{"compound": "4H-SiC", "system": "Cl–C defect pair (Cl(C)–C(Si)), 4H polytype, charge +2, spin 1/2, on the hexagonal site of Si and the quasi-cubic site of C, about Cs symmetry, nucleus: Si with 4 C at 1.88 to 1.94 Å, 3.06 Å from the atom with the most spin, mean of 2 alike", "method": "HSE06 hybrid DFT", "remark": "the isotropic part lacks core polarization", "smallest-magnitude principal value of the ²⁹Si hyperfine tensor [MHz]": -28.0, "²⁹Si hyperfine parameter A2 (principal values ordered by magnitude) [MHz]": -29.0, "largest-magnitude principal value of the ²⁹Si hyperfine tensor [MHz]": -34.0}
{"compound": "zircon-type HfSiO₄", "system": "Si–Al defect pair (Si(Hf)–Al(Si)), charge -2, spin 1/2, about C1 symmetry, nucleus: Si with 3 O at 1.67 to 1.77 Å, part of the defect and with the most spin", "method": "HSE06 hybrid DFT", "remark": "the isotropic part lacks core polarization", "smallest-magnitude principal value of the ²⁹Si hyperfine tensor [MHz]": -2348, "²⁹Si hyperfine parameter A2 (principal values ordered by magnitude) [MHz]": -2351, "largest-magnitude principal value of the ²⁹Si hyperfine tensor [MHz]": -2511}
{"compound": "diamond cubic Si", "space_group": "Fd-3m", "system": "Pt on Si's site next to Sn on Si's site, charge +1, spin 1/2, about Cs symmetry, nucleus: Si with 4 Si at 2.35 to 2.36 Å, 3.77 Å from the atom with the most spin", "method": "HSE06 hybrid DFT", "remark": "the isotropic part lacks core polarization", "smallest-magnitude principal value of the ²⁹Si hyperfine tensor [MHz]": -7.38, "²⁹Si hyperfine parameter A2 (principal values ordered by magnitude) [MHz]": -7.62, "largest-magnitude principal value of the ²⁹Si hyperfine tensor [MHz]": -16.0}